Calculated properties

1. W2MoC2Si [Amm2, orthorhombic], strained +4.5% in shear between [001] and [010]: DFT-PBE DOS near E_F (about ±0.2 eV) 0.433 states/eV per atom, ΔE vs. the undeformed cell 4.468 meV atom⁻¹, τ_shear 2.749 GPa